DFT results

| Formula | Case | Functional | Remark | Result |
|---|---|---|---|---|
| O vacancy with 2 added F atoms near the amorphous Al2O3/amorphous InGaZn4O7 interface | 0.2 Å into the a-Al2O3 from interface 1 | HISS | one site in one model; a metastable level in HSE06; involves a charge at which the stack's own anions bond to each other; the same calculation in HSE06 missed its lab check | +2/+1 trap level above the valence band edge of amorphous InGaZn4O7 1.13 eV |
| substitutional N on an O site near the amorphous HfO2/amorphous InGaZn4O7 interface | layer: amorphous InGaZn4O7, distance from interface 2: 2.9 Å, bonded atoms: 1 Ga + 3 Zn | HSE06 | one site in one model; the glass itself may hold the carrier; includes a wider rearrangement of the stack; not converged with the cell's size; its depth differs with its charge; this method missed its lab check | +4/+3 trap level above the valence band edge of amorphous InGaZn4O7 2.07 eV; separation between the amorphous InGaZn4O7 conduction-band edge and the +4/+3 trap level, EC − Et 0.40 eV; +4/+3 trap level above the valence band edge of amorphous HfO2 2.10 eV; separation between the amorphous HfO2 conduction-band edge and the +4/+3 trap level, EC − Et 3.46 eV; +3/-1 trap level above the valence band edge of amorphous InGaZn4O7 2.19 eV; separation between the amorphous InGaZn4O7 conduction-band edge and the +3/-1 trap level, EC − Et 0.28 eV |